Calculated properties

Calculations on Al on Ga's site in zinc-blende GaSb [F-43m] (neutral) with r²SCAN yield a distance from Al to Sb (the 4 nearest Sb) of 2.67 Å and a stretching force constant between Al and Sb (the 4 nearest Sb) of 5.3 eV/Å². With r²SCAN, we obtain for cubic AlSb a distance from Al to Sb (the 4 nearest Sb) of 2.68 Å and a stretching force constant between Al and Sb (the 4 nearest Sb) of 5.0 eV/Å².